{"compound": "Hf₃S₅Te", "space_group": "P3m1", "method": "hybrid DFT (HSE06)", "electronic density of states near the Fermi level (within about 0.2 eV) [states/eV per atom]": 0.146}
{"compound": "PdCoHf₂Ge₂", "space_group": "P3m1", "method": "DFT (r2SCAN)", "electronic density of states near the Fermi level (within about 0.2 eV) [states/eV per atom]": 0.456, "Drude ħω_p (rms average over x, y and z) [eV]": 2.561, "basal-plane Drude plasma energy ħω_p [eV]": 2.974, "free-carrier plasma energy in the c direction [eV]": 1.413, "orientation-averaged ρλ product [10⁻¹⁶ Ω m²]": 24.27, "basal-plane resistivity scaling figure of merit (ρ0λ) [10⁻¹⁶ Ω m²]": 18.43}
{"compound": "NiAs-type scandium monotelluride", "space_group": "P6₃/mmc", "system": "-2% uniaxial strain along [1-100]", "method": "DFT (PBEsol)", "electronic density of states near the Fermi level (within about 0.2 eV) [states/eV per atom]": 0.810, "mean Fermi speed [10⁵ m/s]": 3.164}
{"compound": "HfV2N", "space_group": "P4/nmm", "method": "hybrid DFT (HSE06)", "electronic density of states near the Fermi level (within about 0.2 eV) [states/eV per atom]": 0.666}
{"compound": "Ti₃Ge₅As", "space_group": "C2", "method": "DFT (PBEsol)", "electronic density of states near the Fermi level (within about 0.2 eV) [states/eV per atom]": 0.361, "G_Hill [GPa]": 100.8, "VRH Young's modulus [GPa]": 239.6, "Poisson's ratio (Voigt–Reuss–Hill average)": 0.188, "polycrystalline longitudinal sound velocity [km s⁻¹]": 6.145, "transverse sound velocity vt of the polycrystalline aggregate [km s⁻¹]": 3.808}
{"compound": "Ni₂PtSi₂", "space_group": "P4/mbm", "method": "WC", "electronic density of states near the Fermi level (within about 0.2 eV) [states/eV per atom]": 0.163}
{"compound": "NbTiPb₂O₆", "space_group": "P4/mmm", "method": "SCAN+rVV10", "electronic density of states near the Fermi level (within about 0.2 eV) [states/eV per atom]": 0.251}
{"compound": "CaCu4In", "space_group": "F-43m", "method": "hybrid DFT (HSE06)", "electronic density of states near the Fermi level (within about 0.2 eV) [states/eV per atom]": 0.391}
{"compound": "C₄Ge₃Si₃", "space_group": "Imm2", "method": "DFT (PBEsol)", "electronic density of states near the Fermi level (within about 0.2 eV) [states/eV per atom]": 0.114}
{"compound": "W8Hg", "space_group": "I4/mmm", "system": "+3.6% uniaxial strain along [001]", "method": "DFT (LDA)", "electronic density of states near the Fermi level (within about 0.2 eV) [states/eV per atom]": 0.765, "strain energy [meV atom⁻¹]": 19.91, "longitudinal stress in uniaxial tension (+) or compression (−) [GPa]": 10.97}
{"compound": "CoTi₂", "space_group": "I4/mcm", "method": "DFT (PBEsol)", "electronic density of states near the Fermi level (within about 0.2 eV) [states/eV per atom]": 1.360}
{"compound": "ScBa₂O₃", "space_group": "Immm", "system": "+1.5% uniaxial strain along [001]", "method": "HISS", "electronic density of states near the Fermi level (within about 0.2 eV) [states/eV per atom]": 0.104, "strain energy [meV atom⁻¹]": 1.662, "longitudinal stress in uniaxial tension (+) or compression (−) [GPa]": 1.906}
{"compound": "MgAu2ZnAl", "space_group": "P3m1", "method": "DFT (PBEsol)", "electronic density of states near the Fermi level (within about 0.2 eV) [states/eV per atom]": 0.256}
{"compound": "AgCu₅Si", "space_group": "P4/mmm", "method": "HISS", "remark": "doubtful: it relaxed to a cell whose proportions differ from the given one's by over 8%", "electronic density of states near the Fermi level (within about 0.2 eV) [states/eV per atom]": 0.216}
{"compound": "SnZn₂Ti₂", "space_group": "Cmmm", "method": "HSE03", "electronic density of states near the Fermi level (within about 0.2 eV) [states/eV per atom]": 0.568}
{"compound": "Zr₂N", "space_group": "I4₁/amd", "method": "hybrid DFT (HSE06)", "electronic density of states near the Fermi level (within about 0.2 eV) [states/eV per atom]": 0.298}